When gaseous Nb(O)HEt2 (name: diethylhydridooxoniobium) is calculated with ωB97M-V without VV10//ωB97X-D3(BJ) (remark: not checked against measurements), the mean static electronic polarizability is 14.4 Å³.